First-principles data

- amorphous InGaZnO4 of low density (4.75 g/cm³), Ga atom (neighbours O at 1.85, 1.85 and 1.88 Å; H at 1.64 Å; nearest metal Ga at 3.03 Å; 1.64 Å from the defect) at an O vacancy holding two H (charge +2; as one H on metal and a hydroxyl; the missing O was bonded to 1 In, 1 Ga and 1 Zn; nearest metals Ga at 1.8 Å, In at 2.1 Å, Zn at 2.6 Å, Ga at 3.1 Å and Zn at 3.8 Å): LAK on r2SCAN geometries (remark: such values missed their lab check; a learned potential made the glass) gallium-71 quadrupolar coupling C_Q 11.2 MHz, electric-field-gradient (EFG) asymmetry η 0.55